Computed values

We ran HSE06 on C in place of Si close to the boundary between the SiO2 film and the 4H-SiC(1-100) substrate (0.3 Å into the 4H-SiC from interface 2, at a site bonded to 3 C + 1 O) (remark: one site in one model; shallow levels aren't counted; includes a wider rearrangement of the stack) and found that its trap charge state in equilibrium with E_F at E_v of 4H-SiC is 2 e and its q at E_F = E_CBM (4H-SiC) is 0.00 e.
We ran r2SCAN on interstitially incorporated C close to where the Al2O3 film meets the 4H-SiC(0001) substrate (1.0 Å into the amorphous Al2O3 from interface 1, the Si face, (0001), of 4H-SiC against Al2O3, bonded to 1 O + 1 Si at charge +2, bonded to 1 Al + 1 H + 1 O + 1 Si at charge -2) (remark: one site in one model; shallow levels aren't counted; includes a wider rearrangement of the stack; the defect moves or rebonds away from this site) and found that its trap charge state in equilibrium with E_F at E_v of 4H-SiC is 2 e and its q at E_F = E_CBM (4H-SiC) is -2 e.